| Formula | Space group | Functional | Anisotropic Migdal–Eliashberg critical temperature T_c calculated with r²SCAN [K] |
|---|---|---|---|
| intermetallic RuZn | P4/nmm, No. 129 | anisotropic Eliashberg theory in r2SCAN | 0.2 |
| Cu2P (copper phosphide) | Fm-3m, No. 225 | anisotropic Eliashberg theory in r2SCAN | 0.0 |